First-principles data

| formula | system | functional | remark | result |
|---|---|---|---|---|
| OH/Si(111) at 1 ML coverage (one OH on every topmost Si) | etch step (*Si)3Si(OH) + HF(g) + HF(g) → (*Si)2SiF(OH) + *SiH + HF(g) (HF breaking the Si-Si back bond, with a second HF as the proton's relay), 1.15 nm² cell | r²SCAN+rVV10 | - | change in the cell's outward dipole (after the step, with any gaseous product gone, from the surface before the step) -0.20 e Å |
| Ge(111), with one H on each top Ge atom | etch step (*Ge)GeH2F → *GeH + GeHF(g) (GeHF leaving), 1.25 nm² cell | r²SCAN+rVV10 | - | change in the cell's outward dipole (at the transition state, from the surface before the step) -0.16 e Å; Hirshfeld charge of the reacting H atom (at the transition state) -0.07 e; change in the cell's outward dipole (after the step, with any gaseous product gone, from the surface before the step) 0.09 e Å |
| fluorinated bixbyite In2O3(111), with 10.1 F per nm² | etch step *InF3 + *O + HF(g) + HF(g) → *InF3-F + *O-H + HF(g) (HF splitting its H-F bond over InF3 and O, with a second HF as the proton's relay), at a site with one In that starts bonded to O at 2.09, O at 2.17, O at 2.29, F at 2.11, F at 2.16 and F at 2.24 Å, 1.78 nm² cell | r²SCAN+rVV10 | the saddle covers only a later part of the step; the surface has many forms, and lower ones may exist | change in the cell's outward dipole (at the transition state, from the surface before the step) 0.05 e Å |
| α-cristobalite SiO2(101) surface with 4.9 single silanol groups/nm² | reaction O-SnI3* + H2O → O-SnI2(OH)* + HI (co-reactant's ligand exchange; following O-H* + SnI4 → O-SnI3* + HI; the grafted Sn is bonded to one O of the surface), 1.63 nm² cell | r²SCAN+rVV10 | - | change in the cell's outward dipole (after the step, with any gaseous product gone, from the surface before the step) -0.07 e Å |
| β-Si3N4(0001) with 6.0 NH2 and 6.0 NH per nm² | etch step (*N)2TiF2 + HCl(g) → (*N)TiClF2 + *NH (HCl breaking the Ti-N back bond; once the site has reacted with 1 HF; Ti in place of the reacting Si atom; the site also has a dative bond to *NH2), 1.50 nm² cell | r²SCAN+rVV10 | - | change in the cell's outward dipole (after the step, with any gaseous product gone, from the surface before the step) -0.40 e Å |
| clean (110) facet of InAs | etch step CH2F2(g) → CH2F (on 1 As) + F (on 1 In) (CH2F2 breaking its C-F bond), 1.57 nm² cell | r²SCAN+rVV10 | - | change in the cell's outward dipole (at the transition state, from the surface before the step) -0.13 e Å; change in the cell's outward dipole (with the products adsorbed, from the surface before the step) -0.33 e Å |
| clean (110) AlAs | reaction Be (adatom) + Al (top layer) → Be (top layer) + Al (adatom) (incorporation of an adatom), 1.36 nm² cell | r²SCAN+rVV10 | - | change in the cell's outward dipole (with Be in the top layer, and the Al atom that it displaced as an adatom nearby, from the slab with Be as an adatom) 0.07 e Å |
| otherwise H-passivated Si(001)-(2 × 1) surface | reaction GeCl3* + H* → GeCl2* + HCl(g) (elimination from an adsorbed fragment; the group's Cl leaves with the other site's H) at neighbouring atoms of two dimers in one row (Ge-GeCl3 and Ge-H), 2.36 nm² cell | r²SCAN+rVV10 | - | change in the cell's outward dipole (at the transition state, from the surface before the step) -0.06 e Å; Hirshfeld charge of the reacting H atom (at the transition state) 0.02 e; Hirshfeld charge of the reacting Cl atom (at the transition state) -0.10 e |
| clean (10-10) facet of GaN | etch step SOCl2(g) → Cl (on 1 Ga) + SOCl (on 1 Ga and 1 N) (SOCl2 breaking its S-Cl bond), 0.99 nm² cell | r²SCAN+rVV10 | a lower product lies off this path | change in the cell's outward dipole (with the products adsorbed, from the surface before the step) -0.28 e Å |
| hydrogen-covered AlN(000-1) | reaction NH2(g) + H* → NH3(g) (abstraction by a radical) at a surface N atom, H on three top atoms in four, 1.00 nm² cell | r²SCAN+rVV10 | - | change in the cell's outward dipole (at the transition state, from the surface before the step) -0.11 e Å; change in the cell's outward dipole (after the step, with any gaseous product gone, from the surface before the step) -0.10 e Å |
| alpha-Al2O3 (0001) after chlorination, with 5.1 singly coordinated Cl and 5.1 bridging OH per nm² | etch step *AlCl + HF(g) → *AlCl-F + H (on 1 O) (HF splitting its H-F bond), 1.37 nm² cell | r²SCAN+rVV10 | the saddle may be that of another motion | change in the cell's outward dipole (at the transition state, from the surface before the step) 0.11 e Å |
| −3.0% biaxially strained Si(001)-2×1 with H termination | neutral S atom on Si's site, 2.22 nm² cell | r²SCAN+rVV10 | a carrier lies partly on the slab's underside; includes a rearrangement of the surface | change in the cell's outward dipole (with S in the top atomic layer, from the slab with S in the ninth atomic layer) -0.04 e Å; change in the cell's outward dipole (with S in the second atomic layer, from the slab with S in the ninth atomic layer) -0.23 e Å; change in the cell's outward dipole (with S in the third atomic layer (under a dimer row), from the slab with S in the ninth atomic layer) -0.20 e Å |